First-principles data

formula & space group & case & method & lowest optical phonon at the zone centre (negative if imaginary) [cm⁻¹] \\
\hline
BN & Fmm2, No. 42 & at 4 gigapascals & LDA & 732.0 \\